crystal, space group, case, method, remark, result
ordered IrCl1.5Br1.5, "Pm, #6", "S at the Cl position (site 6 of 6), 1 in 12", PBE+D3(BJ), -, net μ_spin per cell 1 μB; largest atomic spin magnetic moment 0.298 μB
GeSi3O8, C2, "neutral F interstitial, 24-atom cell", PBEsol, -, net μ_spin per cell 1 μB; largest atomic spin magnetic moment 0.351 μB
AsIn3P2, "P3m1, #156", "neutral As monovacancy, 24-atom cell", PBE, "doubtful: the moment doesn't fit the electron count, so bands are partly filled on this k-mesh", net μ_spin per cell 0.543 μB; largest atomic spin magnetic moment 0.055 μB
BrGe3I5, "P3m1, #156", "In at the Ge position (site 2 of 3), 8.33% In", r2SCAN+rVV10, "doubtful: the moment doesn't fit the electron count, so bands are partly filled on this k-mesh", net μ_spin per cell 0.778 μB; largest atomic spin magnetic moment 0.239 μB
A15 Cr3Pt, "Pm-3n, #223", "neutral Pt monovacancy, 32-atom cell", AM05, doubtful, net μ_spin per cell 0.069 μB
GeMg2N4Si, "P21, #4", "Bi at the Mg position (site 1 of 2), 1 in 8", PBEsol, -, net μ_spin per cell 1 μB; largest atomic spin magnetic moment 0.111 μB
CdMg2S4Zn, "R3m, #160", "neutral Mg monovacancy (site 2 of 2), 32-atom cell", r2SCAN, -, net μ_spin per cell 1.997 μB; largest atomic spin magnetic moment 0.286 μB
InGaAlSb3, Imm2, "neutral Sb interstitial, 30-atom cell", PBE, doubtful, net μ_spin per cell 0.246 μB; largest atomic spin magnetic moment 0.056 μB
MoNiSi, "F-43m, #216", "neutral Ni monovacancy, 24-atom cell", PBEsol, doubtful, net μ_spin per cell 2.482 μB
BrCl4Na4Tl, "R-3m, #166", "neutral Cl monovacancy (next to 6 Na), 30-atom cell", LDA, "doubtful: the moment doesn't fit the electron count, so bands are partly filled on this k-mesh", net μ_spin per cell 0.556 μB; largest atomic spin magnetic moment 0.165 μB
grattarolaite (Fe3O7P), -, "neutral interstitial Cu, 33-atom cell", PBE+U, not the ground state, net μ_spin per cell 44 μB; largest atomic spin magnetic moment 4.261 μB
GeSi2N4, P21/m, "Se substituting for N (site 3 of 4), 1 in 16", PBEsol, -, net μ_spin per cell 1 μB; largest atomic spin magnetic moment 0.201 μB
BaCd2P2, "P-3m1, #164", "neutral P monovacancy, 30-atom cell", PBE, doubtful, net μ_spin per cell 0.334 μB; largest atomic spin magnetic moment 0.019 μB
hexagonal GeSb4Te7, -, "Ti at the Sb position (site 1 of 2), 25% Ti", PBE, -, net μ_spin per cell 1.001 μB; largest atomic spin magnetic moment 0.751 μB
AlIn2N3, "P3m1, #156", "neutral In monovacancy (site 2 of 4), 36-atom cell", PBE+D3, -, net μ_spin per cell 3 μB; largest atomic spin magnetic moment 0.818 μB
BiSbSeTe2, -, "Sn at the Bi position in a sheet, 1 in 4", r2SCAN, "doubtful: the moment doesn't fit the electron count, so bands are partly filled on this k-mesh", net μ_spin per cell 0.778 μB; largest atomic spin magnetic moment 0.115 μB
C, Fd-3m, "neutral F interstitial, 54-atom cell", PBE, doubtful, net μ_spin per cell 0.111 μB; largest atomic spin magnetic moment 0.011 μB
Ba2HfO6Zr, "P4/mmm, #123", "F at the O position (next to 1 Hf and 1 Zr), 16.7% F", RPBE, "doubtful: the moment doesn't fit the electron count, so bands are partly filled on this k-mesh", net μ_spin per cell 0.520 μB; largest atomic spin magnetic moment 0.260 μB
rutile IrO2, -, "Fe at the Ir position, 1 in 8", r2SCAN, doubtful, net μ_spin per cell 3.369 μB; largest atomic spin magnetic moment 3.757 μB
BaO3Zr, "P4/mmm, #123", "neutral Ba monovacancy, under +1.5% of biaxial strain in the (001) plane, 30-atom cell", PBE, -, net μ_spin per cell 1.98 μB; largest atomic spin magnetic moment 0.148 μB
GeSbTe4Y, -, "neutral Sb monovacancy in a sheet, 28-atom cell", PBE, "doubtful: the moment doesn't fit the electron count, so bands are partly filled on this k-mesh", net μ_spin per cell 0.882 μB; largest atomic spin magnetic moment 0.278 μB
Al6NP5, "P31m, #157", "neutral N self-interstitial, 36-atom cell", PBEsol, -, net μ_spin per cell 1 μB; largest atomic spin magnetic moment 0.247 μB
K3NbO9Ta2, "P-3m1, #164", "neutral O monovacancy (next to 2 Ta), 30-atom cell", PBE, "doubtful: the moment doesn't fit the electron count, so bands are partly filled on this k-mesh", net μ_spin per cell 0.789 μB; largest atomic spin magnetic moment 0.085 μB
Ba2ZrTiO6, Fm-3m, "Ta substituting for Zr, 1 in 4", PBE+U, doubtful, net μ_spin per cell 0.000 μB; largest atomic spin magnetic moment 0.000 μB